formula  system  theory  result
SiH4 adsorbed on the Mo(110) surface precovered with 10.7 × 10^14 Si atoms/cm²  supercell area of 1.12 nm²  rev-vdW-DF2  net atoms-in-molecules (AIM) charge of the adsorbate -0.03 e; change in work function due to adsorption -0.03 eV; highest-frequency harmonic mode of the adsorbate 2173 1/cm
Ru(cod)(CO) adsorbed on Ru(0001)  cod: 1,5-cyclooctadiene  rev-vdW-DF2  net atoms-in-molecules (AIM) charge of the adsorbate -0.25 e; ΔΦ (after minus before adsorption) at one adsorbate per 1.59 nm² -0.76 eV; highest-frequency harmonic mode of the adsorbate 3042 1/cm